DFT results

Calculations on an O atom (bonded to 1 In and 2 Ga; 3.67 Å from the defect) at an O vacancy holding one H (charge +1; as H on metal; the missing O was bonded to 1 In and 2 Ga; nearest metals Ga at 1.6 Å, In at 2.3 Å, Ga at 2.7 Å, Ga at 2.9 Å and Ga at 3.2 Å) in amorphous In-Ga mixed oxide with a molar In-to-Ga ratio of 1:5 with HSE06 on r²SCAN geometries (remark: such values missed their lab check; a learned potential made the glass; includes a lasting rearrangement of the glass) yield a C_Q(¹⁷O) of 6.83 MHz.